When KCuNbN₂ in P4̄m2 is calculated with revTPSS, the density of states within about 0.2 eV of the Fermi level is 0.524 states/eV per atom.

We ran DFT (PBEsol) on RuMo₂Si₆ in P3̄m1 (at 1.5 GPa) and found that its density of states within about 0.2 eV of the Fermi level is 0.534 states/eV per atom.

When SnTiTe₄ in P3̄m1 (at 1.5 GPa) is calculated with DFT-LDA, the density of states within about 0.2 eV of the Fermi level is 0.537 states/eV per atom.

We ran WC on In₂Ni₃Sn₂ in C2/m and found that its density of states within about 0.2 eV of the Fermi level is 0.606 states/eV per atom.

We ran DFT (r2SCAN) on CaTaNb₂O₆ in Amm2 (remark: doubtful) and found that its density of states within about 0.2 eV of the Fermi level is 0.248 states/eV per atom.

We ran DFT (PBEsol) on Sc₂RuBiO₆ in R3 (under biaxial strain of -1.5% in the (0001) plane) and found that its density of states within about 0.2 eV of the Fermi level is 0.469 states/eV per atom, its spin polarisation near the Fermi level is -96.60 % and its largest spin moment on one atom is 0.805 μB.

When NbSiC₂ in R3m is calculated with DFT-LDA, the density of states within about 0.2 eV of the Fermi level is 0.472 states/eV per atom and the mean Fermi velocity is 3.333 10⁵ m/s.

When FeNiCdZn in Pmm2 (under biaxial strain of +1.2% in the (001) plane) is calculated with DFT (PBE), the density of states within about 0.2 eV of the Fermi level is 0.642 states/eV per atom, the mean Fermi velocity is 3.365 10⁵ m/s, the spin polarisation near the Fermi level is -50.58 %, the largest spin moment on one atom is 2.696 μB, the energy relative to the unstrained cell is 1.879 meV/atom and the mean in-plane stress, positive in tension is 1.875 GPa.

When Ti in Fm-3m is calculated with DFT (PBE), the density of states within about 0.2 eV of the Fermi level is 1.722 states/eV per atom, the mean Fermi velocity is 3.371 10⁵ m/s, the shear modulus (Hill average) is 31.22 GPa, the Young's modulus (Hill average) is 85.35 GPa, the elastic constant C11 is 121.3 GPa and the elastic constant C12 is 99.37 GPa. Measurements on Ti (P63/mmc) find a shear modulus of 43.8 GPa (293 K) and a Young's modulus of 103 GPa (in compression).

We ran SCAN on PdNi3Ti2Si2 in Pmm2 and found that its density of states within about 0.2 eV of the Fermi level is 0.513 states/eV per atom.

We ran DFT (PBEsol) on a sheet of MgFeClBr3 and found that its density of states within about 0.2 eV of the Fermi level is 0.664 states/eV per atom, its spin polarisation near the Fermi level is -100 % and its largest spin moment on one atom is 3.455 μB.

When Co₂Ni₂As₃P in Pmm2 is calculated with revTPSS, the density of states within about 0.2 eV of the Fermi level is 0.600 states/eV per atom.

We ran RPBE on HfTa₃C₂N₂ in P3m1 (ε_[0001] = -0.8%, uniaxial) and found that its density of states within about 0.2 eV of the Fermi level is 0.407 states/eV per atom.

When TaWRh₆ in P4/mmm (at the lattice parameters of TaWCo₆) is calculated with DFT (r2SCAN), the density of states within about 0.2 eV of the Fermi level is 0.398 states/eV per atom.

We ran DFT (r2SCAN) on ScAlGeO in R-3m and found that its density of states within about 0.2 eV of the Fermi level is 0.103 states/eV per atom.

We ran DFT (PBEsol) on Hf3Zr2N5 in R-3m and found that its density of states within about 0.2 eV of the Fermi level is 0.323 states/eV per atom.

We ran r2SCAN+D3(BJ) on a two-dimensional (2D) nanosheet of AgGaSSe and found that its density of states within about 0.2 eV of the Fermi level is 0.698 states/eV per atom.

When HfMo3N4 in P-3m1 (-4.5% biaxial strain in the (0001) plane, other dimensions held) is calculated with DFT (r2SCAN), the density of states within about 0.2 eV of the Fermi level is 0.310 states/eV per atom, the energy relative to the unstrained cell is 109.1 meV/atom and the mean in-plane stress, positive in tension is -41.03 GPa.

When TiTaSi₄ in F222 (ε_[100] = +4.5%, uniaxial) is calculated with LAK, the density of states within about 0.2 eV of the Fermi level is 0.240 states/eV per atom.

We ran DFT (PBEsol) on Fe₂Pt₂Ni₃ in I4/mmm and found that its density of states within about 0.2 eV of the Fermi level is 1.266 states/eV per atom, its spin polarisation near the Fermi level is -68.52 % and its largest spin moment on one atom is 2.808 μB.

When WMoGe₂Si₂ in Cmmm (shear strain of +2.25% between the [100] and [010] directions) is calculated with DFT (PBE), the density of states within about 0.2 eV of the Fermi level is 0.168 states/eV per atom, the energy relative to the unstrained cell is 3.947 meV/atom and the shear stress is 3.798 GPa.

We ran vdW-DF-C09 on SbTaS₂Se₂ in P6̄m2 (+1% [112̄0] uniaxial strain, lateral dimensions fixed) and found that its density of states within about 0.2 eV of the Fermi level is 0.621 states/eV per atom.

When Hf₂Ti₂CN₃ in R3m is calculated with rVV10, the density of states within about 0.2 eV of the Fermi level is 0.367 states/eV per atom.

We ran DFT (r2SCAN) on Fe₃Co₂Pd in P3̄m1 and found that its density of states within about 0.2 eV of the Fermi level is 0.956 states/eV per atom, its spin polarisation near the Fermi level is -71.87 % and its largest spin moment on one atom is 3.075 μB.